isolated system of one neutral chlorine atom and one neutral lead atom, Φ = V/VC, with VC the bare-nucleus Coulomb repulsion, lowest electronic state found | scalar-relativistic r2SCAN (remark: not checked against measurements; lacks spin-orbit coupling, which matters here) | V(r)/[Z₁Z₂e²/(4πε₀r)] at a separation of 1.6 Å 0.000971 | V(r)/[Z₁Z₂e²/(4πε₀r)] at a separation of 1.8 Å 0.000245 | V(r)/[Z₁Z₂e²/(4πε₀r)] at a separation of 2 Å -0.000155 | V(r)/[Z₁Z₂e²/(4πε₀r)] at a separation of 2.2 Å -0.000363
isolated system of one neutral argon atom and one neutral cesium atom, Φ = V/VC, with VC the bare-nucleus Coulomb repulsion, lowest electronic state found | scalar-relativistic r2SCAN (remark: not checked against measurements) | V(r)/[Z₁Z₂e²/(4πε₀r)] at a separation of 1.2 Å 0.00802 | V(r)/[Z₁Z₂e²/(4πε₀r)] at a separation of 1.3 Å 0.00621 | V(r)/[Z₁Z₂e²/(4πε₀r)] at a separation of 1.4 Å 0.00487 | V(r)/[Z₁Z₂e²/(4πε₀r)] at a separation of 1.5 Å 0.00383 | V(r)/[Z₁Z₂e²/(4πε₀r)] at a separation of 1.6 Å 0.00301 | V(r)/[Z₁Z₂e²/(4πε₀r)] at a separation of 1.8 Å 0.00185
isolated system of one neutral rubidium atom and one neutral silver atom, Φ = V/VC, with VC the bare-nucleus Coulomb repulsion, lowest electronic state found | scalar-relativistic r2SCAN (remark: not checked against measurements) | V(r)/[Z₁Z₂e²/(4πε₀r)] at a separation of 2.2 Å 3.53e-05 | V(r)/[Z₁Z₂e²/(4πε₀r)] at a separation of 2.4 Å -6.01e-05 | V(r)/[Z₁Z₂e²/(4πε₀r)] at a separation of 2.6 Å -0.000121
isolated system of one neutral ruthenium atom and one neutral thallium atom, Φ = V/VC, with VC the bare-nucleus Coulomb repulsion, lowest electronic state found | scalar-relativistic r2SCAN (remark: not checked against measurements) | V(r)/[Z₁Z₂e²/(4πε₀r)] at a separation of 0.9 Å 0.00805 | V(r)/[Z₁Z₂e²/(4πε₀r)] at a separation of 1 Å 0.00562